1. monoclinic hafnium(IV) oxide, Zr replacing Hf neighboring a H interstitial defect, charge 0, spin 1/2, about C1 symmetry, nucleus: H with 1 O at 0.98 Å and 1 Zr at 2.34 Å, part of the defect, 2.34 Å from the atom with the most spin: HSE06 (remark: this charge is never the stable one) weakest principal component of the ¹H hyperfine interaction 4.15 MHz, middle principal ¹H HFC value by magnitude 5.26 MHz, ¹H A-tensor principal component of greatest magnitude 14.9 MHz
2. HfZrO4 (Pc), Sr on Hf's site next to interstitial H, polar orthorhombic phase, Hf and Zr in alternate (001) planes, charge 0, spin 1/2, about C1 symmetry, nucleus: H with 1 O at 0.97 Å, 1 Zr at 2.42 Å, 1 Hf at 2.43 Å and 1 Sr at 2.81 Å, part of the defect, 3.95 Å from the atom with the most spin: HSE06 (remark: this charge is never the stable one) weakest principal component of the ¹H hyperfine interaction -0.93 MHz, middle principal ¹H HFC value by magnitude -1.02 MHz, ¹H A-tensor principal component of greatest magnitude 1.82 MHz